At the GGA-PBEsol level, the NbSiTa(110) surface (space group Fmmm, orthorhombic) (6.6 Å slab) shows an E_surf of 2.67 J m⁻².
At the GGA-PBEsol level, Co substituting for Si in Si3Y5 (space group P63/mcm, hexagonal) (1 out of 12) shows a density of states within about 0.4 eV of the Fermi energy of 0.748 states/eV per atom.